We ran MACE-MPA-0 (machine-learned potential) on Sc4RhPt2Pd (R-3m) and found that its K_0 is 126 GPa.
We ran SevenNet-0 (machine-learned potential) on Pd2HfCd (No. 225) (remark: without LO-TO splitting) and found that its ω_max(Γ) is 128 cm⁻¹.
When Sn3Si2 (R3m) is calculated with r2SCAN+rVV10 (remark: doubtful: it includes the strain energy of another functional's geometry), the formation energy from the elements is 0.14 eV atom⁻¹.
We ran r2SCAN+rVV10 on MgZrIrIn (F-43m) and found that its hole conductivity effective mass (directional harmonic mean) is 0.542 m₀.
When Ga5PtRu4 (No. 123) is calculated with r2SCAN, the K_0 is 219 GPa.
When RuPrNaH6 (No. 216) is calculated with SevenNet-0 (machine-learned potential), the formation energy from the elements is -0.55 eV atom⁻¹.
When Sc4AuAg2In (R-3m) is calculated with BEEF-vdW, the formation energy from the elements is -0.42 eV atom⁻¹.
When GdVO4 (P4/nbm) is calculated with HSE06, the largest atomic spin magnetic moment is 6.844 Bohr magnetons.
We ran MACE-MPA-0 (machine-learned potential) on Cr2V3C2N3 (No. 160) and found that its formation energy from the elements is -0.60 eV atom⁻¹.
When Mn4GaC2As (P-6m2) is calculated with r2SCAN, the lattice parameter a is 2.985 Å, the lattice parameter c is 11.87 Å, the density ρ is 7.041 g cm⁻³, the mean nearest-neighbour (NN) spacing is 2.151 Å, the shortest C–X distance (X in the first shell) is 1.995 Å and the longest C–neighbour distance in the first coordination sphere is 2.023 Å.
We ran PET-OMat-S+D3(BJ) (machine-learned potential) on LiK2Rb3P2 (No. 166) (remark: without LO-TO splitting) and found that its ω_max(Γ) is 526 cm⁻¹.
When Pb2Cd4Se3Te3 (Cm) is calculated with optB88-vdW, the calculated E_gap is 0.75 eV.
We ran HSE06 on Al6Tl4TiHf (No. 121) and found that its DOS near E_F (about ±0.4 eV) is 0.343 states/eV per atom.
When Co3Si (No. 194) (+1.5% axial strain in the [1-100] direction) is calculated with HSE06, the calculated E_gap is 0.00 eV. In experiments on unstrained Co3Si (phase not stated), the band gap is 0 eV (metallic, no gap).
When WMoSi4 (No. 129) is calculated with SevenNet-l3i5 (machine-learned potential), the V/N is 13.6 A^3/atom.
We ran r2SCAN on Bi2SnCaO8 (No. 65) and found that its G_VRH is 65.59 GPa, its aggregate Young's modulus Y (VRH) is 170.8 GPa, its Poisson's ratio (Voigt–Reuss–Hill average) is 0.302, its longitudinal acoustic velocity (polycrystalline average) is 5.690 km/s, its polycrystalline shear wave velocity is 3.031 km/s and its θ_D^el is 421.8 K.
When SnTiMoSe6 (P3m1) (on the lattice of SnZrMoSe6) is calculated with r2SCAN+rVV10 (remark: doubtful), the total magnetic moment per atom is 0.01 μ_B/atom.
We ran PBEsol+SOC on CoPd7Si2 (I4/mmm) and found that its largest atomic spin magnetic moment is 2.111 Bohr magnetons and its magnitude of the largest atomic orbital magnetic moment is 0.152 Bohr magnetons.
When Fe2La2O3S2 (No. 139) (+1.2% axial strain in the [110] direction) is calculated with r2SCAN, the V/N is 16.3 A^3/atom.
We ran rev-vdW-DF2 on Ge2HfCl7F (No. 8) and found that its formation energy from the elements is -1.60 eV atom⁻¹.
When RuI3 (P-31m) is calculated with BEEF-vdW, the DOS near E_F (about ±0.2 eV) is 0.999 states/eV per atom, the spin polarisation of the electronic states near the Fermi level is -70.55 % and the largest atomic spin magnetic moment is 0.661 Bohr magnetons.
When Pb5S2Se2Te (No. 12) is calculated with BLYP, the hole conductivity effective mass (directional harmonic mean) is 0.124 m₀.
We ran PBEsol on Ti2ScNaO6 (No. 146) (remark: doubtful) and found that its m_e* is 1.60 m₀.
When AlHf2 (No. 63) is calculated with r2SCAN, the formation energy from the elements is -0.26 eV atom⁻¹.